sodium lithium calcium arsenide (Na7LiCa8As8) [F-43m] / HSE06 / calculated electronic band gap: 2.35 eV
cobalt manganese sulfide (CoMnS2) [P3m1] / r2SCAN / formation energy per atom: -0.79 eV/atom
AgGeF3 [Pa-3] / r2SCAN / volume: 18.3 A^3/atom
titanium gold antimonide (Ti3AuSb5) [P-1] / r2SCAN+rVV10 (remark: the magnetic order is undecided) / max. atomic moment: 0.83 Bohr magnetons / spontaneous magnetization: 0.02 T / magnitude of the spin polarization at the Fermi level: 5 % / energy of the lowest non-ferromagnetic order relative to the ferromagnetic state: -2 meV per magnetic atom